Simulation summary

Formula	Case	Functional	Surface energy per unit area [J m-2]
rutile chromium(IV) oxide	(100) face, 6.6 Å film	MACE-MPA-0 (machine-learned potential)	0.95